| formula | space group | system | theory | calculated energy band gap [eV] | experiment |
|---|---|---|---|---|---|
| monoclinic calcium magnesium selenide CaMg5Se6 | C2/m, No. 12 | (100)-plane biaxial strain: +0.8% | HSE06 hybrid DFT | 2.95 | - |
| tetragonal Ni-In compound NiIn5 | I4/mcm, No. 140 | (001)-plane biaxial strain: -1.5% | r2SCAN meta-GGA | 0.00 | - |
| rhombohedral PbMg2As2O8 | R-3, No. 148 | - | HSE06 hybrid DFT | 5.17 | - |
| rhombohedral Hg7S2Te5 | R3m, No. 160 | at a pressure of 2 GPa | BEEF-vdW | 0.00 | - |
| triclinic Li2ZnBr2I2 | P1, No. 1 | uniaxial [010] strain of +2%, laterally clamped | r²SCANh | 4.61 | - |
| rhombohedral lanthanum thallium sulfide LaTlS2 | R-3m, No. 166 | fixed ErTlS2 cell | HISS | 2.24 | - |
| Pt2NiSn | P4/mmm | - | HSE06 hybrid DFT | 0.00 | - |
| BaHgAsF | P4/nmm | on the lattice of BaCdAsF | HSEsol | 0.20 | - |
| orthorhombic Ir-Pt compound Ir3Pt4 | Imm2, No. 44 | - | HSE06 hybrid DFT | 0.00 | - |
| monoclinic WMoSSe3 | C2/m, No. 12 | - | HSE06+D3(BJ) | 1.34 | - |
| cubic Cr-Ir compound Cr2Ir | Fd-3m, No. 227 | (001)-plane biaxial strain: +0.5% | HSE06 hybrid DFT | 0.00 | - |
| A15 V3Si | Pm-3n | - | DFT (PBEsol) | 0.00 | band gap 0 eV (a metal, no gap) |